Relaxed structures from a DFT study of these cases:
- the reaction Ga(CO)* + CO(g) → Ga(CO)2* at a top Ga atom (originally bonded to 5 F) on GaF3(01-12) at its fivefold site
- the reaction Ga(CO)2* + 3 F* → Ga vacancy + GaF3(CO)2(g) at a top Ga atom (originally bonded to 5 F) on GaF3(01-12) at its fivefold site
- the reaction Ga* + 3 F* → Ga vacancy + GaF3(g) at a top Ga atom (originally bonded to 5 F) on GaF3(01-12) at its fivefold site
- the reaction Ga* + 3 F* + 2 CO(g) → Ga vacancy + GaF3(CO)2(g) at a top Ga atom (originally bonded to 5 F) on GaF3(01-12) at its fivefold site
- the vacancy left by removing a top Ga atom (originally bonded to 5 F) and 3 F on GaF3(01-12) at its fivefold site
- the etch reaction GaF3(s) + 2 CO(g) → GaF3(CO)2(g) of bulk GaF3 (R-3c)
- a top Ga atom (originally bonded to 5 F) carrying 1 CO on GaF3(01-12) at its fivefold site
- a top Ga atom (originally bonded to 5 F) carrying 2 CO on GaF3(01-12) at its fivefold site

They can include metastable forms and reference structures, such as a clean host or a free molecule. Learned potentials proposed many of the starting structures, and made any amorphous part.

A slab (C2F144Ga48O2), relaxed in r2SCAN+rVV10 with the first 56 atoms held:
196
Lattice="14.2072 0 0 0.9766 14.1736 0 0 0 30" pbc="T T F"
F 6.819 0.623 6
F 13.922 0.623 6
F 3.511 4.167 6.001
F 10.614 4.166 6
F 7.306 7.71 6
F 14.411 7.71 6
F 3.999 11.253 6
F 11.103 11.253 6
F 2.131 0.551 7.268
F 9.235 0.551 7.268
F 4.355 1.89 7.332
F 11.459 1.89 7.331
F 5.927 4.095 7.269
F 13.031 4.095 7.268
F 1.047 5.433 7.332
F 8.151 5.433 7.331
F 2.62 7.638 7.269
F 9.723 7.638 7.268
F 4.843 8.977 7.332
F 11.947 8.977 7.331
F 6.415 11.182 7.269
F 13.519 11.181 7.269
F 1.536 12.52 7.332
F 8.639 12.52 7.331
Ga 0.254 0.226 7.605
Ga 7.357 0.226 7.605
Ga 4.05 3.77 7.606
Ga 11.153 3.77 7.605
Ga 0.742 7.313 7.606
Ga 7.846 7.313 7.605
Ga 4.538 10.857 7.606
Ga 11.642 10.857 7.605
Ga 3.792 0.278 8.02
Ga 10.896 0.278 8.02
Ga 0.484 3.821 8.02
Ga 7.588 3.821 8.02
Ga 4.28 7.365 8.02
Ga 11.384 7.365 8.02
Ga 0.973 10.908 8.02
Ga 8.076 10.908 8.02
F 7.137 2.047 8.249
F 14.241 2.047 8.249
F 2.252 3.317 8.225
F 9.355 3.317 8.225
F 3.829 5.591 8.25
F 10.933 5.591 8.249
F 6.048 6.86 8.226
F 13.151 6.86 8.225
F 7.626 9.134 8.249
F 14.729 9.134 8.25
F 2.74 10.403 8.226
F 9.844 10.403 8.225
F 4.318 12.678 8.249
F 11.421 12.678 8.249
F 6.536 13.947 8.225
F 13.639 13.947 8.225
F 11.695 3.429 9.449
F 4.564 3.432 9.462
F 1.238 7.03 9.518
F 8.346 7.01 9.485
F 12.174 10.542 9.459
F 5.029 10.601 9.495
F 1.741 14.082 9.469
F 8.852 14.077 9.46
F 3.408 0.863 9.716
F 10.516 0.88 9.707
F 7.204 4.42 9.705
F 14.323 4.426 9.71
F 3.872 7.912 9.704
F 11.01 7.998 9.688
F 7.723 11.485 9.718
F 14.835 11.488 9.726
F 5.75 0.894 10.846
F 8.121 2.234 10.844
F 9.573 4.411 10.815
F 11.947 5.774 10.82
F 10.055 11.511 10.845
F 12.857 0.907 10.859
F 1.015 2.251 10.864
F 2.462 4.437 10.875
F 4.821 5.753 10.852
F 6.281 7.92 10.886
F 13.366 7.98 10.872
F 12.388 12.877 10.883
F 1.494 9.321 11.046
F 8.633 9.295 10.971
F 2.95 11.518 10.992
F 5.284 12.872 10.961
Ga 0.454 0.485 11.218
Ga 7.554 0.468 11.21
Ga 4.268 3.986 11.213
Ga 11.373 4.008 11.184
Ga 11.846 11.098 11.21
Ga 0.932 7.548 11.312
Ga 8.072 7.528 11.29
Ga 4.776 11.104 11.326
Ga 4.533 7.508 11.437
Ga 11.612 7.544 11.423
Ga 4.011 0.48 11.491
Ga 11.114 0.477 11.479
Ga 0.719 4.012 11.476
Ga 7.832 3.995 11.458
Ga 1.181 11.14 11.513
Ga 8.319 11.102 11.499
F 9.834 7.014 11.726
F 4.303 9.331 11.67
F 2.192 0.067 11.839
F 9.307 0.061 11.824
F 3.7 2.309 11.841
F 10.831 2.309 11.827
F 6.016 3.564 11.81
F 13.117 3.599 11.832
F 7.52 5.8 11.845
F 11.359 9.371 11.81
F 6.536 10.647 11.818
F 13.58 10.698 11.828
F 8.004 12.942 11.817
F 15.073 12.97 11.835
F 0.408 5.825 11.859
F 2.709 7.125 11.871
F 11.015 4.664 12.946
F 7.193 1.149 12.964
F 14.283 1.151 12.986
F 3.912 4.66 12.981
F 11.454 11.694 12.999
F 7.69 8.037 13.112
F 11.635 0.111 13.235
F 4.563 0.19 13.233
F 1.24 3.67 13.249
F 8.441 3.678 13.199
F 5.025 7.132 13.242
F 12.184 7.171 13.176
F 14.655 8.08 13.155
F 8.872 10.831 13.24
F 4.459 11.522 13.162
F 1.572 10.882 13.305
O 3.191 9.058 13.702
F 10.101 8.367 13.807
F 6.358 4.599 14.304
F 6.762 11.785 14.347
F 2.445 1.119 14.418
F 9.566 1.09 14.45
F 11.965 2.425 14.36
C 2.584 8.394 14.362
F 5.558 9.395 14.361
F 9.142 13.151 14.408
F 4.88 2.472 14.453
F 1.331 6.004 14.461
F 8.79 6.031 14.451
F 13.727 11.666 14.495
F 1.967 13.136 14.528
Ga 11.556 4.192 14.623
Ga 4.562 4.252 14.643
F 13.358 4.547 14.568
Ga 7.751 0.749 14.664
Ga 0.66 0.759 14.675
Ga 11.941 11.392 14.727
Ga 8.568 7.875 14.799
F 12.243 9.516 14.806
Ga 11.525 7.745 14.88
Ga 8.123 4.275 15.029
Ga 0.782 7.706 15.022
Ga 5.032 11.265 14.997
Ga 4.248 0.69 15.093
Ga 11.353 0.715 15.08
Ga 0.994 4.216 15.099
Ga 5.245 7.718 15.052
Ga 8.446 11.438 15.088
Ga 1.355 11.406 15.164
F 11.333 5.894 15.32
F 6.117 0.303 15.379
F 13.214 0.317 15.368
F 7.607 2.435 15.397
F 9.944 3.756 15.372
F 2.872 3.936 15.353
F 8.135 9.57 15.384
F 3.151 10.934 15.397
F 10.326 10.976 15.442
F 4.688 13.101 15.363
F 0.532 2.417 15.506
F 4.586 5.904 15.462
F 0.731 9.539 15.499
F 11.834 13.08 15.477
F 6.924 7.342 15.628
F 13.26 7.405 15.605
F 10.072 7.864 16.093
F 3.925 8.188 16.136
F 7.698 4.827 16.626
F 5.561 10.723 16.571
F 3.89 1.388 16.652
F 11.068 1.382 16.665
F 0.71 4.891 16.709
F 8.257 12.106 16.684
F 0.9 11.935 16.759
C 1.431 7.276 17.056
O 1.74 7.189 18.125

A slab (C2F144Ga48O2), relaxed in r2SCAN+rVV10 with the first 56 atoms held:
196
Lattice="14.2072 0 0 0.9766 14.1736 0 0 0 30" pbc="T T F"
F 6.819 0.623 6
F 13.922 0.623 6
F 3.511 4.167 6.001
F 10.614 4.166 6
F 7.306 7.71 6
F 14.411 7.71 6
F 3.999 11.253 6
F 11.103 11.253 6
F 2.131 0.551 7.268
F 9.235 0.551 7.268
F 4.355 1.89 7.332
F 11.459 1.89 7.331
F 5.927 4.095 7.269
F 13.031 4.095 7.268
F 1.047 5.433 7.332
F 8.151 5.433 7.331
F 2.62 7.638 7.269
F 9.723 7.638 7.268
F 4.843 8.977 7.332
F 11.947 8.977 7.331
F 6.415 11.182 7.269
F 13.519 11.181 7.269
F 1.536 12.52 7.332
F 8.639 12.52 7.331
Ga 0.254 0.226 7.605
Ga 7.357 0.226 7.605
Ga 4.05 3.77 7.606
Ga 11.153 3.77 7.605
Ga 0.742 7.313 7.606
Ga 7.846 7.313 7.605
Ga 4.538 10.857 7.606
Ga 11.642 10.857 7.605
Ga 3.792 0.278 8.02
Ga 10.896 0.278 8.02
Ga 0.484 3.821 8.02
Ga 7.588 3.821 8.02
Ga 4.28 7.365 8.02
Ga 11.384 7.365 8.02
Ga 0.973 10.908 8.02
Ga 8.076 10.908 8.02
F 7.137 2.047 8.249
F 14.241 2.047 8.249
F 2.252 3.317 8.225
F 9.355 3.317 8.225
F 3.829 5.591 8.25
F 10.933 5.591 8.249
F 6.048 6.86 8.226
F 13.151 6.86 8.225
F 7.626 9.134 8.249
F 14.729 9.134 8.25
F 2.74 10.403 8.226
F 9.844 10.403 8.225
F 4.318 12.678 8.249
F 11.421 12.678 8.249
F 6.536 13.947 8.225
F 13.639 13.947 8.225
F 11.691 3.423 9.445
F 4.544 3.465 9.496
F 1.245 7.026 9.514
F 8.344 7.015 9.486
F 12.172 10.537 9.46
F 5.048 10.588 9.46
F 1.74 14.07 9.466
F 8.851 14.078 9.463
F 3.411 0.88 9.713
F 10.514 0.871 9.71
F 7.208 4.418 9.707
F 14.329 4.425 9.709
F 3.919 7.862 9.734
F 11.011 7.997 9.688
F 7.735 11.516 9.705
F 14.802 11.483 9.719
F 8.13 2.231 10.85
F 9.57 4.409 10.815
F 11.944 5.767 10.815
F 5.751 0.894 10.863
F 12.854 0.891 10.863
F 1.007 2.234 10.852
F 2.467 4.435 10.927
F 6.284 7.953 10.93
F 13.371 7.973 10.867
F 2.925 11.53 10.916
F 10.062 11.515 10.852
F 5.277 12.894 10.89
F 12.386 12.865 10.893
F 4.84 5.763 10.953
F 1.485 9.314 11.036
F 8.625 9.311 10.964
Ga 0.453 0.472 11.214
Ga 7.557 0.474 11.211
Ga 11.365 4 11.18
Ga 4.751 11.129 11.248
Ga 11.85 11.087 11.211
Ga 4.273 3.997 11.279
Ga 0.939 7.531 11.308
Ga 8.075 7.53 11.284
Ga 11.622 7.534 11.419
Ga 4.008 0.482 11.492
Ga 11.111 0.469 11.48
Ga 0.711 3.997 11.471
Ga 7.828 3.996 11.465
Ga 4.554 7.526 11.531
Ga 1.177 11.128 11.494
Ga 8.318 11.115 11.477
F 4.245 9.373 11.624
F 9.839 7.023 11.726
F 2.193 0.057 11.834
F 9.305 0.053 11.83
F 10.825 2.298 11.83
F 6.029 3.536 11.812
F 13.103 3.582 11.811
F 7.529 5.804 11.844
F 14.606 5.813 11.848
F 11.364 9.362 11.808
F 6.517 10.718 11.76
F 13.581 10.691 11.842
F 8.012 12.949 11.829
F 15.075 12.953 11.833
F 3.704 2.296 11.872
F 2.711 7.125 11.889
F 11.013 4.654 12.943
F 7.188 1.131 12.979
F 14.28 1.102 12.992
F 4.391 11.699 13.05
F 11.46 11.663 13.018
F 3.955 4.622 13.073
F 7.734 8.052 13.104
F 14.656 8.052 13.149
F 4.537 0.135 13.25
F 11.622 0.084 13.236
F 1.173 3.595 13.225
F 8.44 3.661 13.198
F 12.198 7.155 13.172
F 8.863 10.851 13.231
F 1.584 10.862 13.287
F 5.033 7.252 13.355
O 3.177 9.047 13.704
F 10.145 8.37 13.812
F 5.607 9.635 13.82
F 6.353 4.573 14.306
C 2.612 8.298 14.312
F 9.56 1.078 14.447
F 11.954 2.39 14.368
F 1.322 5.911 14.419
F 8.804 6.018 14.415
F 6.771 11.834 14.355
F 2.436 1.011 14.468
F 4.895 2.402 14.49
F 13.746 11.62 14.546
F 1.968 13.075 14.538
F 9.156 13.146 14.498
Ga 11.534 4.163 14.62
F 13.333 4.509 14.562
Ga 0.636 0.697 14.683
Ga 7.748 0.765 14.678
Ga 11.952 11.359 14.74
Ga 4.544 4.182 14.78
Ga 8.615 7.833 14.779
Ga 5.029 11.3 14.789
Ga 11.558 7.714 14.884
F 12.26 9.496 14.859
Ga 8.083 4.28 15.024
Ga 0.826 7.612 14.994
Ga 4.256 0.663 15.109
Ga 11.344 0.688 15.079
Ga 0.965 4.134 15.088
Ga 5.438 8.337 15.073
Ga 1.38 11.333 15.148
Ga 8.48 11.421 15.069
F 2.762 3.69 15.255
F 11.334 5.876 15.321
F 8.116 9.545 15.308
F 3.237 10.919 15.34
F 13.19 0.23 15.364
F 6.128 0.269 15.396
F 7.602 2.431 15.434
F 9.925 3.735 15.354
F 0.453 2.34 15.506
F 0.815 9.468 15.481
F 10.322 10.952 15.459
F 4.781 13.007 15.471
F 11.827 13.044 15.48
F 6.902 7.403 15.559
F 13.295 7.373 15.594
F 3.96 7.896 15.921
F 4.568 5.418 15.997
F 10.081 7.85 16.09
F 5.51 10.025 16.114
F 7.805 4.887 16.631
F 3.886 1.261 16.702
F 11.05 1.329 16.673
F 0.678 4.845 16.687
F 8.105 11.918 16.696
F 1.034 11.828 16.78
C 1.508 7.147 17.003
O 1.871 7.048 18.054

A slab (C2F144Ga48O2), relaxed in r2SCAN+rVV10 with the first 56 atoms held:
196
Lattice="14.2072 0 0 0.9766 14.1736 0 0 0 30" pbc="T T F"
F 6.819 0.623 6
F 13.922 0.623 6
F 3.511 4.167 6.001
F 10.614 4.166 6
F 7.306 7.71 6
F 14.411 7.71 6
F 3.999 11.253 6
F 11.103 11.253 6
F 2.131 0.551 7.268
F 9.235 0.551 7.268
F 4.355 1.89 7.332
F 11.459 1.89 7.331
F 5.927 4.095 7.269
F 13.031 4.095 7.268
F 1.047 5.433 7.332
F 8.151 5.433 7.331
F 2.62 7.638 7.269
F 9.723 7.638 7.268
F 4.843 8.977 7.332
F 11.947 8.977 7.331
F 6.415 11.182 7.269
F 13.519 11.181 7.269
F 1.536 12.52 7.332
F 8.639 12.52 7.331
Ga 0.254 0.226 7.605
Ga 7.357 0.226 7.605
Ga 4.05 3.77 7.606
Ga 11.153 3.77 7.605
Ga 0.742 7.313 7.606
Ga 7.846 7.313 7.605
Ga 4.538 10.857 7.606
Ga 11.642 10.857 7.605
Ga 3.792 0.278 8.02
Ga 10.896 0.278 8.02
Ga 0.484 3.821 8.02
Ga 7.588 3.821 8.02
Ga 4.28 7.365 8.02
Ga 11.384 7.365 8.02
Ga 0.973 10.908 8.02
Ga 8.076 10.908 8.02
F 7.137 2.047 8.249
F 14.241 2.047 8.249
F 2.252 3.317 8.225
F 9.355 3.317 8.225
F 3.829 5.591 8.25
F 10.933 5.591 8.249
F 6.048 6.86 8.226
F 13.151 6.86 8.225
F 7.626 9.134 8.249
F 14.729 9.134 8.25
F 2.74 10.403 8.226
F 9.844 10.403 8.225
F 4.318 12.678 8.249
F 11.421 12.678 8.249
F 6.536 13.947 8.225
F 13.639 13.947 8.225
F 11.695 3.429 9.449
F 4.564 3.432 9.462
F 1.238 7.03 9.517
F 8.347 7.01 9.485
F 12.174 10.541 9.459
F 5.029 10.601 9.494
F 1.741 14.082 9.47
F 8.851 14.077 9.46
F 3.408 0.864 9.716
F 10.517 0.88 9.707
F 7.204 4.421 9.705
F 14.324 4.425 9.711
F 3.872 7.911 9.704
F 11.01 7.998 9.689
F 7.724 11.485 9.719
F 14.835 11.487 9.726
F 5.75 0.895 10.846
F 8.121 2.235 10.844
F 9.573 4.411 10.816
F 11.948 5.774 10.821
F 10.055 11.511 10.846
F 12.857 0.906 10.859
F 1.016 2.251 10.866
F 2.462 4.437 10.876
F 4.822 5.753 10.854
F 6.282 7.92 10.885
F 13.366 7.98 10.873
F 12.389 12.876 10.883
F 1.494 9.32 11.047
F 8.634 9.295 10.971
F 2.95 11.517 10.992
F 5.284 12.872 10.96
Ga 0.453 0.484 11.219
Ga 7.553 0.468 11.211
Ga 4.268 3.986 11.214
Ga 11.373 4.008 11.184
Ga 11.846 11.099 11.21
Ga 0.932 7.547 11.312
Ga 8.072 7.528 11.289
Ga 4.776 11.104 11.324
Ga 4.533 7.509 11.437
Ga 11.612 7.544 11.424
Ga 4.01 0.481 11.49
Ga 11.114 0.477 11.479
Ga 0.719 4.011 11.477
Ga 7.832 3.996 11.459
Ga 1.182 11.139 11.513
Ga 8.319 11.102 11.5
F 9.834 7.014 11.727
F 4.304 9.33 11.669
F 2.193 0.066 11.838
F 9.307 0.061 11.824
F 3.701 2.309 11.842
F 10.831 2.309 11.827
F 6.016 3.564 11.811
F 13.117 3.599 11.832
F 7.521 5.8 11.845
F 11.359 9.371 11.81
F 6.536 10.646 11.817
F 13.58 10.698 11.829
F 8.004 12.942 11.817
F 15.073 12.97 11.834
F 0.409 5.825 11.86
F 2.71 7.124 11.87
F 11.016 4.664 12.946
F 7.193 1.149 12.964
F 14.282 1.151 12.986
F 3.912 4.659 12.983
F 11.455 11.695 13
F 7.69 8.037 13.112
F 11.634 0.11 13.235
F 4.564 0.195 13.232
F 8.44 3.678 13.199
F 5.028 7.134 13.242
F 12.184 7.172 13.177
F 14.655 8.078 13.157
F 8.871 10.831 13.241
F 4.459 11.52 13.16
F 1.238 3.67 13.252
F 1.57 10.878 13.304
O 3.192 9.048 13.701
F 10.101 8.368 13.807
F 6.357 4.602 14.305
F 6.762 11.785 14.349
F 2.443 1.123 14.414
F 9.564 1.088 14.45
F 11.964 2.425 14.356
C 2.583 8.391 14.365
F 5.558 9.398 14.368
F 9.14 13.15 14.412
F 4.88 2.471 14.469
F 1.33 6.003 14.465
F 8.788 6.032 14.452
F 13.728 11.669 14.501
F 1.965 13.136 14.521
Ga 11.555 4.192 14.624
Ga 4.562 4.253 14.645
F 13.357 4.546 14.574
Ga 7.75 0.75 14.664
Ga 0.659 0.758 14.675
Ga 11.941 11.393 14.728
Ga 8.568 7.876 14.798
F 12.244 9.517 14.807
Ga 11.525 7.746 14.88
Ga 8.122 4.275 15.03
Ga 0.78 7.705 15.024
Ga 5.031 11.264 14.996
Ga 4.244 0.687 15.094
Ga 11.353 0.715 15.08
Ga 0.994 4.214 15.103
Ga 5.244 7.718 15.053
Ga 8.445 11.438 15.091
Ga 1.356 11.405 15.163
F 11.33 5.894 15.318
F 6.115 0.303 15.379
F 13.213 0.317 15.369
F 7.607 2.435 15.396
F 9.943 3.756 15.372
F 2.873 3.935 15.356
F 8.132 9.569 15.385
F 3.151 10.929 15.391
F 10.325 10.975 15.441
F 4.679 13.098 15.35
F 0.531 2.415 15.51
F 4.582 5.907 15.462
F 0.73 9.54 15.5
F 11.834 13.081 15.48
F 6.923 7.342 15.628
F 13.258 7.405 15.608
F 10.071 7.866 16.094
F 3.927 8.19 16.14
F 7.698 4.823 16.628
F 5.558 10.742 16.577
F 3.873 1.355 16.661
F 11.066 1.391 16.662
F 0.713 4.891 16.713
F 8.261 12.1 16.689
F 0.915 11.94 16.761
C 1.433 7.281 17.06
O 1.75 7.197 18.127

A slab (C2F144Ga48O2), relaxed in r2SCAN+rVV10 with the first 56 atoms held:
196
Lattice="14.2072 0 0 0.9766 14.1736 0 0 0 30" pbc="T T F"
F 6.819 0.623 6
F 13.922 0.623 6
F 3.511 4.167 6.001
F 10.614 4.166 6
F 7.306 7.71 6
F 14.411 7.71 6
F 3.999 11.253 6
F 11.103 11.253 6
F 2.131 0.551 7.268
F 9.235 0.551 7.268
F 4.355 1.89 7.332
F 11.459 1.89 7.331
F 5.927 4.095 7.269
F 13.031 4.095 7.268
F 1.047 5.433 7.332
F 8.151 5.433 7.331
F 2.62 7.638 7.269
F 9.723 7.638 7.268
F 4.843 8.977 7.332
F 11.947 8.977 7.331
F 6.415 11.182 7.269
F 13.519 11.181 7.269
F 1.536 12.52 7.332
F 8.639 12.52 7.331
Ga 0.254 0.226 7.605
Ga 7.357 0.226 7.605
Ga 4.05 3.77 7.606
Ga 11.153 3.77 7.605
Ga 0.742 7.313 7.606
Ga 7.846 7.313 7.605
Ga 4.538 10.857 7.606
Ga 11.642 10.857 7.605
Ga 3.792 0.278 8.02
Ga 10.896 0.278 8.02
Ga 0.484 3.821 8.02
Ga 7.588 3.821 8.02
Ga 4.28 7.365 8.02
Ga 11.384 7.365 8.02
Ga 0.973 10.908 8.02
Ga 8.076 10.908 8.02
F 7.137 2.047 8.249
F 14.241 2.047 8.249
F 2.252 3.317 8.225
F 9.355 3.317 8.225
F 3.829 5.591 8.25
F 10.933 5.591 8.249
F 6.048 6.86 8.226
F 13.151 6.86 8.225
F 7.626 9.134 8.249
F 14.729 9.134 8.25
F 2.74 10.403 8.226
F 9.844 10.403 8.225
F 4.318 12.678 8.249
F 11.421 12.678 8.249
F 6.536 13.947 8.225
F 13.639 13.947 8.225
F 11.692 3.413 9.45
F 4.584 3.441 9.462
F 1.233 7.028 9.522
F 8.306 7.012 9.496
F 5.068 10.536 9.466
F 12.142 10.569 9.487
F 1.764 14.086 9.466
F 8.855 14.072 9.466
F 3.422 0.884 9.713
F 10.525 0.864 9.718
F 7.212 4.409 9.712
F 14.288 4.436 9.689
F 3.929 7.99 9.701
F 10.979 7.968 9.687
F 7.716 11.493 9.72
F 14.817 11.54 9.701
F 2.483 4.412 10.839
F 9.577 4.393 10.835
F 11.938 5.748 10.827
F 13.333 7.952 10.8
F 1.552 9.353 10.821
F 5.772 0.894 10.866
F 12.882 0.882 10.874
F 1.015 2.246 10.867
F 8.126 2.226 10.866
F 4.841 5.785 10.896
F 2.965 11.546 10.857
F 10.058 11.526 10.915
F 5.302 12.883 10.884
F 12.4 12.864 10.916
F 6.248 7.968 10.954
F 8.593 9.306 10.969
Ga 0.473 0.459 11.216
Ga 7.577 0.457 11.217
Ga 4.286 4.012 11.206
Ga 11.386 3.993 11.187
Ga 4.752 11.1 11.211
Ga 8.061 7.527 11.3
Ga 0.93 7.604 11.342
Ga 11.864 11.083 11.286
Ga 0.717 4.032 11.414
Ga 11.629 7.537 11.43
Ga 4.033 0.479 11.478
Ga 11.132 0.458 11.485
Ga 7.84 3.996 11.469
Ga 4.487 7.57 11.463
Ga 1.214 11.075 11.457
Ga 8.312 11.103 11.491
F 9.824 7.012 11.711
F 2.223 0.079 11.845
F 10.851 2.291 11.833
F 6.024 3.57 11.827
F 13.135 3.579 11.837
F 2.744 7.097 11.82
F 11.318 9.357 11.787
F 6.493 10.694 11.834
F 13.627 10.661 11.81
F 0.935 12.928 11.841
F 8 12.941 11.838
F 9.32 0.058 11.851
F 3.747 2.308 11.854
F 0.44 5.795 11.867
F 7.515 5.796 11.855
F 4.227 9.396 11.865
F 7.203 1.119 12.987
F 0.13 1.156 13
F 3.92 4.646 12.997
F 11.021 4.629 12.96
F 0.626 8.16 12.995
F 4.386 11.734 12.99
F 7.66 8.039 13.112
F 11.557 11.673 13.084
F 11.692 0.131 13.239
F 1.332 3.689 13.193
F 8.429 3.655 13.22
F 12.18 7.12 13.179
F 1.788 10.747 13.211
F 8.831 10.816 13.246
F 4.559 0.135 13.251
F 4.928 7.251 13.31
F 10.06 8.318 13.802
F 6.353 4.591 14.348
F 12.275 9.46 14.338
F 11.974 2.409 14.413
F 6.739 11.707 14.432
F 13.897 11.706 14.358
F 2.094 13.084 14.36
F 2.493 1.069 14.48
F 9.598 1.06 14.477
F 4.937 2.424 14.485
F 8.756 5.993 14.456
F 9.15 13.114 14.482
Ga 4.575 4.213 14.644
Ga 11.588 4.195 14.628
F 13.426 4.442 14.582
F 5.405 9.522 14.595
Ga 0.709 0.675 14.658
Ga 7.792 0.731 14.671
Ga 4.959 11.333 14.669
Ga 8.529 7.829 14.797
Ga 12.126 11.27 14.846
Ga 11.545 7.785 14.864
Ga 1.056 4.1 14.975
Ga 1.447 11.339 14.986
Ga 4.309 0.663 15.101
Ga 11.398 0.66 15.08
Ga 8.136 4.254 15.051
Ga 5.029 7.688 15.11
Ga 8.558 11.36 15.087
F 2.904 3.753 15.33
F 11.487 5.899 15.321
F 3.303 10.867 15.338
F 6.155 0.259 15.393
F 13.297 0.271 15.385
F 7.637 2.405 15.424
F 9.972 3.783 15.397
F 8.089 9.527 15.384
F 10.371 10.897 15.394
F 11.914 13.037 15.439
F 0.593 2.385 15.53
F 4.479 5.852 15.482
F 6.783 7.359 15.537
F 4.783 13.004 15.457
F 0.853 9.628 15.627
F 1.138 5.583 15.869
F 10.01 7.795 16.063
F 12.936 7.864 16.103
F 3.859 8.23 16.271
F 12.77 10.653 16.545
F 7.699 4.797 16.649
F 1.251 12.086 16.59
F 3.934 1.254 16.698
F 11.143 1.3 16.685
F 8.135 11.919 16.687
Ga 13.905 9.224 17.058
C 1.258 7.671 17.619
O 1.926 6.978 18.187
C 0.8 10.653 18.386
F 13.188 8.77 18.601
O 1.165 11.243 19.266
